Computed values

Within CCSD(T)//ωB97X-D3(BJ), the gas-phase dissociation HfOCl → HfCl + O (remark: not checked against measurements) is found to have a bond dissociation energy at 0 K of 7.45 eV. Within PBE0-D3(BJ)//ωB97X-D3(BJ), the gas-phase dissociation InMe2(OSiH3) → InMe(OSiH3) + CH3 (remark: not checked against measurements) is found to have a bond dissociation energy at 0 K of 2.54 eV. Within r²SCAN-D4//ωB97X-D3(BJ), the gas-phase dissociation V(NMe2) → V + NMe2 (remark: not checked against measurements; a ground state's spin is unsure) is found to have a bond dissociation energy at 0 K of 3.49 eV. the gas-phase dissociation SiMe2Br → SiMe2 + Br was studied in PBE0-D3(BJ)//ωB97X-D3(BJ) (remark: not checked against measurements), where its bond dissociation energy at 0 K equals 3.31 eV. Within PBE0-D3(BJ)//ωB97X-D3(BJ), the gas-phase dissociation SiF3(OMe) → SiF2(OMe) + F (remark: not checked against measurements) is found to have a bond dissociation energy at 0 K of 6.76 eV. the gas-phase dissociation Si(nPr) → Si + nPr was studied in CCSD(T)//ωB97X-D3(BJ) (remark: not checked against measurements), where its bond dissociation energy at 0 K equals 2.81 eV. the gas-phase dissociation Ti(NH2)2(NMe2) → Ti(NH2)2 + NMe2 was studied in ωB97M-V//ωB97X-D3(BJ) (remark: not checked against measurements), where its bond dissociation energy at 0 K equals 3.54 eV. Within CCSD(T)//ωB97X-D3(BJ), the gas-phase dissociation ZnMe(CF3) → Zn(CF3) + CH3 (remark: not checked against measurements) is found to have a bond dissociation energy at 0 K of 3.26 eV.